HSE06 on r2SCAN geometries run on InGaZnO4 quenched into the amorphous state at 270 K ps⁻¹, O atom (bonded to 1 In, 2 Ga and 1 Zn; to 1 In, 1 Ga and 1 Zn without the defect; 2.67 Å from the defect) at an O vacancy holding one H (charge +1; as H on metal; the missing O was bonded to 1 In and 2 Zn; nearest metals Zn at 1.8 Å, In at 2.2 Å, Zn at 2.3 Å, In at 2.8 Å and Ga at 3.1 Å) (remark: such values missed their lab check; a learned potential made the glass; includes a lasting rearrangement of the glass) finished: ¹⁷O quadrupole coupling C_Q (eQV_zz/h) = -3.97 MHz